Calculated properties

Cl as an interstitial at the interface of TiGe2(010) on Ge(001), 1.24×10¹⁴ per cm² by HSE06 (remark: another sort of site lies lower; an idealized interface; the same calculation in r2SCAN failed its lab check) -> electron barrier 0.54 eV, hole barrier 0.21 eV
Sn-terminated SrSnO3(010) (orthorhombic perovskite structure) covered by Pd(111) by r²SCAN+rVV10 with HSE06 band edges -> electron barrier 1.45 eV
Sc5Si3/Si(111) interface, with interfacial Ge by r²SCAN with HSE06 band edges (remark: this method failed its lab check) -> electron barrier 0.16 eV, hole barrier 0.96 eV
Ti2AlC/diamond(111) interface by r²SCAN with HSE06 band edges (remark: this method failed its lab check) -> electron barrier 4.32 eV, hole barrier 0.98 eV
Os/BeTe(110) interface by r²SCAN with HSE06 band edges (remark: this method failed a lab check: a barrier's change between two contacts on one III–V crystal; this method failed a lab check: a barrier's change between two nitrides or other such compounds on Si or Ge) -> electron barrier 1.46 eV, hole barrier 0.95 eV
P4/mmm TaRu(101) on I41/amd ZrSiO4(110) by r²SCAN+rVV10 with HSE06 band edges (remark: this method failed a lab check: a barrier's change between two metals on one substrate) -> electron barrier 1.47 eV, hole barrier 5.02 eV
ScSi/Si(111) interface, with interfacial Zr by r²SCAN with HSE06 band edges (remark: this method failed its lab check) -> electron barrier 0.39 eV, hole barrier 0.73 eV
ZrO2(−111) (baddeleyite structure) covered by Re(0001) by r²SCAN+rVV10 with HSE06 band edges -> electron barrier 1.63 eV